PET-OMAD-S+D3(BJ) (machine-learned potential) predicts that GaHPRb in P6_3mc has an arithmetic mean of the Voigt and Reuss shear moduli of 27.31 GPa, a Hill-averaged Young's modulus of 67.31 GPa, a single-crystal elastic constant C11 of 87.45 GPa, a single-crystal elastic constant C12 of 36.12 GPa, a single-crystal elastic constant C13 of 21.93 GPa and a single-crystal elastic constant C33 of 56.45 GPa. PET-MAD-S 1.6+D3(BJ) (machine-learned potential) predicts that CdP2Rb2Zn in P-6m2 has an arithmetic mean of the Voigt and Reuss shear moduli of 26.35 GPa, a Hill-averaged Young's modulus of 64.47 GPa, a single-crystal elastic constant C11 of 104.7 GPa, a single-crystal elastic constant C12 of 34.71 GPa, a single-crystal elastic constant C13 of 10.64 GPa and a single-crystal elastic constant C33 of 54.68 GPa. PET-MAD-S 1.6 (machine-learned potential) gives CdInGaTe2S2 in P1 an arithmetic mean of the Voigt and Reuss shear moduli of 18.03 GPa, a Hill-averaged Young's modulus of 45.86 GPa, an isotropic Poisson ratio (VRH) of 0.272, a polycrystalline longitudinal sound velocity of 3.385 km/s, a polycrystalline transverse sound velocity of 1.895 km/s and a ΘD (elastic) of 204.1 K. PET-OMat-S (machine-learned potential) gives Cu3Hg2S5 in R3m an arithmetic mean of the Voigt and Reuss shear moduli of 13.97 GPa, a Hill-averaged Young's modulus of 39.16 GPa, a single-crystal elastic constant C11 of 80.30 GPa, a single-crystal elastic constant C12 of 54.86 GPa, a single-crystal elastic constant C13 of 55.20 GPa and a single-crystal elastic constant C33 of 114.5 GPa. PET-OMAD-S (machine-learned potential) predicts that Cl6Cs2IrNa in P-3m1 has an arithmetic mean of the Voigt and Reuss shear moduli of 4.56 GPa, a Hill-averaged Young's modulus of 11.59 GPa, a single-crystal elastic constant C11 of 22.69 GPa, a single-crystal elastic constant C12 of 6.76 GPa, a single-crystal elastic constant C13 of 0.94 GPa and a single-crystal elastic constant C33 of 16.24 GPa. MACE-MPA-0 (machine-learned potential) gives AuLaPdTi2 in I4mm an arithmetic mean of the Voigt and Reuss shear moduli of 8.76 GPa, a Hill-averaged Young's modulus of 25.48 GPa, a single-crystal elastic constant C11 of 106.0 GPa, a single-crystal elastic constant C12 of 82.77 GPa, a single-crystal elastic constant C13 of 92.27 GPa and a single-crystal elastic constant C33 of 103.3 GPa. DFT (PBEsol) gives KLaO2 in P6_3/mmc an arithmetic mean of the Voigt and Reuss shear moduli of 32.81 GPa, a Hill-averaged Young's modulus of 85.11 GPa, a single-crystal elastic constant C11 of 162.0 GPa, a single-crystal elastic constant C12 of 59.93 GPa and a single-crystal elastic constant C13 of 27.92 GPa. Stillinger-Weber (force field) gives Zn3CdSSeTe2 in Cm an arithmetic mean of the Voigt and Reuss shear moduli of 29.76 GPa, a Hill-averaged Young's modulus of 78.03 GPa, a max. Γ phonon freq. (computed cell) of 410.6 1/cm, an enthalpy of mixing ΔH_mix from the I-42m end members Cd4SSeTe2 and Zn4SSeTe2 of 7.503 meV/atom, an isotropic Poisson ratio (VRH) of 0.311 and a polycrystalline longitudinal sound velocity of 4.492 km/s. DFT (PBEsol) gives ordered Hg0.8Cd0.2S in I-4m2 an arithmetic mean of the Voigt and Reuss shear moduli of 16.05 GPa, a Hill-averaged Young's modulus of 44.23 GPa, a single-crystal elastic constant C11 of 88.44 GPa, a single-crystal elastic constant C12 of 38.90 GPa, a single-crystal elastic constant C13 of 54.70 GPa and a single-crystal elastic constant C33 of 71.02 GPa. PET-OMAD-S (machine-learned potential) gives ordered MoSi0.5Ge1.5 in Cm an arithmetic mean of the Voigt and Reuss shear moduli of 133.1 GPa, a Hill-averaged Young's modulus of 319.3 GPa, an isotropic Poisson ratio (VRH) of 0.200, a polycrystalline longitudinal sound velocity of 6.495 km/s, a polycrystalline transverse sound velocity of 3.979 km/s and a ΘD (elastic) of 537.3 K. PET-OMAD-S (machine-learned potential) predicts that copper indium sulfide in R3m has an arithmetic mean of the Voigt and Reuss shear moduli of 21.08 GPa, a Hill-averaged Young's modulus of 57.22 GPa, a single-crystal elastic constant C11 of 110.9 GPa, a single-crystal elastic constant C12 of 56.11 GPa, a single-crystal elastic constant C13 of 37.32 GPa and a single-crystal elastic constant C33 of 116.9 GPa. SevenNet-0 (machine-learned potential) predicts that In4AsP3 in Cm has an arithmetic mean of the Voigt and Reuss shear moduli of 25.63 GPa, a Hill-averaged Young's modulus of 66.35 GPa, an isotropic Poisson ratio (VRH) of 0.294, an empirical Vickers hardness estimate of 3.870 GPa, a polycrystalline longitudinal sound velocity of 4.271 km/s and a polycrystalline transverse sound velocity of 2.305 km/s. MACE-MPA-0 (machine-learned potential) gives HfTi2NbN4 in P3m1 an arithmetic mean of the Voigt and Reuss shear moduli of 168.5 GPa, a Hill-averaged Young's modulus of 420.3 GPa, a single-crystal elastic constant C11 of 562.0 GPa, a single-crystal elastic constant C12 of 173.1 GPa, a single-crystal elastic constant C13 of 143.2 GPa and a single-crystal elastic constant C33 of 467.4 GPa. PET-OMAD-S (machine-learned potential) predicts that CuAg in Fd-3m has an arithmetic mean of the Voigt and Reuss shear moduli of 40.54 GPa, a Hill-averaged Young's modulus of 110.3 GPa, a single-crystal elastic constant C11 of 160.6 GPa, a single-crystal elastic constant C12 of 118.0 GPa, a single-crystal elastic constant C44 of 62.22 GPa and an isotropic Poisson ratio (VRH) of 0.361. PET-OMAD-S (machine-learned potential) predicts that Sr3MgO in Pm-3m has an arithmetic mean of the Voigt and Reuss shear moduli of 15.45 GPa, a Hill-averaged Young's modulus of 40.73 GPa, a single-crystal elastic constant C11 of 45.23 GPa, a single-crystal elastic constant C12 of 33.26 GPa, a single-crystal elastic constant C44 of 28.55 GPa and an isotropic Poisson ratio (VRH) of 0.318. PET-MAD-S 1.6 (machine-learned potential) gives CdTl4Sb4S in R3m an arithmetic mean of the Voigt and Reuss shear moduli of 14.74 GPa, a Hill-averaged Young's modulus of 39.47 GPa, a single-crystal elastic constant C11 of 64.70 GPa, a single-crystal elastic constant C12 of 31.02 GPa, a single-crystal elastic constant C13 of 26.27 GPa and a single-crystal elastic constant C33 of 71.22 GPa.